First-principles data

With GGA-PBE, we obtain for Co9Cu (Amm2) an electronic density of states near the Fermi level (within about 0.2 eV) of 0.790 states/eV per atom, a spin polarisation of the electronic states near the Fermi level of -59.10 % and a largest local magnetic moment (spin contribution) of 1.691 μB.
Calculations on Sn3C (P3m1) with DFT-LDA yield an electronic density of states near the Fermi level (within about 0.2 eV) of 0.512 states/eV per atom and an average Fermi velocity of 6.104 10⁵ m/s.
Calculations on a 2D sheet of MoReS4 (+0.8% biaxial strain in its plane) with LDA+SOC (remark: doubtful: the average over energy may be far from the value at the Fermi level itself, and can even change the other way) yield an electronic density of states near the Fermi level (within about 0.2 eV) of 0.573 states/eV per atom.
With r²SCAN, we obtain for C15 Laves phase BaPd2 (Fd-3m) (+1.6% biaxial strain in the (001) plane) (remark: doubtful) an electronic density of states near the Fermi level (within about 0.2 eV) of 0.175 states/eV per atom.
With DFT-LDA, we obtain for Ag4CuNiSn2 (Pm) an electronic density of states near the Fermi level (within about 0.2 eV) of 0.394 states/eV per atom.
Calculations on VW3 (Cmmm) with GGA-PBEsol yield an electronic density of states near the Fermi level (within about 0.2 eV) of 0.476 states/eV per atom and an average Fermi velocity of 6.034 10⁵ m/s.
With r2SCAN+SOC, we obtain for CeN2 (Fm-3m) (at 6 GPa) an electronic density of states near the Fermi level (within about 0.2 eV) of 0.852 states/eV per atom and an average Fermi velocity of 3.359 10⁵ m/s.
With vdW-DF-cx, we obtain for VPt2Se4Te2 (P-3m1) an electronic density of states near the Fermi level (within about 0.2 eV) of 0.506 states/eV per atom, a spin polarisation of the electronic states near the Fermi level of 69.68 % and a largest local magnetic moment (spin contribution) of 1.684 μB.